{"formula": "SrPbHfGeO6", "sg": "F-43m, #216", "xc": "r²SCAN", "heat of formation [eV/atom]": -2.6}
{"formula": "SrIn2As2", "sg": "P6_3/mmc, #194", "xc": "r2SCAN+rVV10", "heat of formation [eV/atom]": -0.8}
{"formula": "BaTi4O3N3", "sg": "I4/mmm", "xc": "r²SCAN", "heat of formation [eV/atom]": -2.6}
{"formula": "zirconium monoarsenide", "sg": "Cmcm, #63", "xc": "r²SCAN", "heat of formation [eV/atom]": -1.1}
{"formula": "NbPtAl", "sg": "F-43m, #216", "xc": "r2SCANh", "heat of formation [eV/atom]": -0.9}
{"formula": "InTa2WSe6", "sg": "P-6, #174", "xc": "r²SCAN", "heat of formation [eV/atom]": -0.8}
{"formula": "La5Th3Ge6", "sg": "Amm2, #38", "xc": "r²SCAN", "heat of formation [eV/atom]": -0.8}
{"formula": "PtZn3", "sg": "I4/mmm, #139", "xc": "r²SCAN", "heat of formation [eV/atom]": -0.4}
{"formula": "ReAsS", "sg": "Pmn2_1, #31", "xc": "r²SCAN", "heat of formation [eV/atom]": -0.3}
{"formula": "SrScGe", "sg": "I4/mmm, #139", "xc": "r²SCAN", "heat of formation [eV/atom]": -0.7}
{"formula": "Cs8Co3MnW2Re2N14", "sg": "P1, #1", "xc": "r²SCAN", "heat of formation [eV/atom]": -0.4}
{"formula": "BiMn3(IO3)(SeO3)7", "sg": "P1", "xc": "r²SCAN", "heat of formation [eV/atom]": -1.0}